Computed values

| Formula | System | Method | Remark | Result |
|---|---|---|---|---|
| gas-phase dissociation RhMe2 → RhMe + CH3 | - | PBE0-D3(BJ)//ωB97X-D3(BJ) | not checked against measurements; a ground state's spin is unsure | 0 K bond dissociation energy 2.31 eV |
| normal spinel magnesium aluminate | Hf at the Mg position (Hf_{Mg}) | r²SCAN | - | Bader charge of the Hf atom in charge state +2 2.63 e; Bader charge of the Hf atom in charge state +1 2.14 e; Bader charge of the Hf atom in charge state 0 1.61 e |